Crystal & Symmetry & System & Method & Remark & Result \\
\hline
monoclinic HfO2 & P21/c & Ti on Hf's site next to a vacancy of O, charge +1, spin 1/2, on the O site with 3 Hf at a mean 2.08 Å, about C1 symmetry, nucleus: Ti with 6 O at 1.96 to 2.28 Å, part of the defect and with the most spin & PBEsol on HSE06 geometries & not checked against measurements & nuclear quadrupole coupling constant CQ of ⁴⁷Ti -29.7 MHz \\
wurtzite GaN & - & Ti in an interstitial position, charge +2, spin 1, about C3v symmetry, nucleus: Ti with 6 N at 2.12 to 2.34 Å and 6 Ga at 2.34 to 2.65 Å, part of the defect and with the most spin & PBEsol on HSE06 geometries & not checked against measurements & nuclear quadrupole coupling constant CQ of ⁴⁷Ti 35.5 MHz \\
4H-SiC & - & Ti-for-Si substitution, 4H polytype, charge -1, spin 1/2, on the quasi-cubic site of Si, about C1 symmetry, nucleus: Ti with 4 C at 2.02 to 2.12 Å, part of the defect and with the most spin & hybrid DFT (HSE06) & not checked against measurements; not fully relaxed; sensitive to the k-mesh & nuclear quadrupole coupling constant CQ of ⁴⁷Ti 32.1 MHz; ηQ 0.68 \\
antiferrodistortive SrTiO3 & - & Cu-for-Ti substitution, charge -1, spin 1, about C1 symmetry, nucleus: Ti with 6 O at 1.91 to 2.01 Å, 3.9 Å from the atom with the most spin, mean of 3 alike & hybrid DFT (HSE06) & not checked against measurements; some of the distortion may be the host's own & nuclear quadrupole coupling constant CQ of ⁴⁷Ti -5.15 MHz; ηQ 0.71 \\
rutile TiO2 & - & Cu-for-Ti substitution, charge -2, spin 1/2, about C2h symmetry, nucleus: Ti with 6 O at 1.85 to 2.12 Å, 3.44 Å from the atom with the most spin, mean of 2 alike & hybrid DFT (HSE06) & not checked against measurements & nuclear quadrupole coupling constant CQ of ⁴⁷Ti -13.3 MHz; ηQ 0.29 \\
HfZrO4 & No. 7 & Ti-for-Hf substitution, polar orthorhombic phase, Hf and Zr in alternate (001) planes, charge +1, spin 1/2, about C1 symmetry, nucleus: Ti with 7 O at 1.89 to 2.30 Å, part of the defect, 2.14 Å from the atom with the most spin & DD-PBE0 on HSE06 geometries & not checked against measurements; a lower, rearranged state exists & nuclear quadrupole coupling constant CQ of ⁴⁷Ti 32.8 MHz \\
diamond cubic Si & - & Ti in an interstitial position, charge +2, spin 1, about C3v symmetry, nucleus: Ti with 10 Si at 2.48 to 2.81 Å, part of the defect and with the most spin & PBEsol on HSE06 geometries & not checked against measurements; rough, as it's sensitive to the k-mesh & nuclear quadrupole coupling constant CQ of ⁴⁷Ti 6.02 MHz \\
bixbyite In2O3 & - & Ti–O complex (Ti_In–O_i), charge 0, spin 1/2, on the In site with 6 O at a mean 2.19 Å, about C1 symmetry, nucleus: Ti with 7 O at 1.85 to 2.23 Å, part of the defect, 1.85 Å from the atom with the most spin & DD-PBE0 on HSE06 geometries & not checked against measurements; this charge is never the stable one & nuclear quadrupole coupling constant CQ of ⁴⁷Ti -38.6 MHz \\
m-ZrO2 & - & Ti-for-Zr substitution, charge +1, spin 1/2, about C1 symmetry, nucleus: Ti with 7 O at 1.86 to 2.29 Å, part of the defect, 2.07 Å from the atom with the most spin & hybrid DFT (HSE06) & not checked against measurements; a lower, rearranged state exists & nuclear quadrupole coupling constant CQ of ⁴⁷Ti 15.9 MHz; ηQ 0.20 \\
rutile SnO2 & P42/mnm & Ti on Sn's site, charge +1, spin 1/2, about C2v symmetry, nucleus: Ti with 6 O at 1.85 to 2.21 Å, part of the defect, 2.21 Å from the atom with the most spin & r2SCAN on HSE06 geometries & not checked against measurements & nuclear quadrupole coupling constant CQ of ⁴⁷Ti -20.6 MHz \\
monoclinic Ga2O3 & - & Ti–vacancy complex (Ti_Ga–V_Ga), charge 0, spin 1, on the Ga site with 4 O at a mean 1.84 Å and the Ga site with 4 O at a mean 1.84 Å, about C2h symmetry, nucleus: Ti with 6 O at 1.96 to 1.97 Å, part of the defect, 3.71 Å from the atom with the most spin & DD-PBE0 on HSE06 geometries & not checked against measurements; the sign means little, as η is near 1 & nuclear quadrupole coupling constant CQ of ⁴⁷Ti -19.8 MHz \\
beta-Si3N4 & - & Ti in an interstitial position, charge +2, spin 1, about S6 symmetry, nucleus: Ti with 6 N at 2.39 Å, part of the defect and with the most spin & DD-PBE0 on HSE06 geometries & not checked against measurements & nuclear quadrupole coupling constant CQ of ⁴⁷Ti 49.1 MHz \\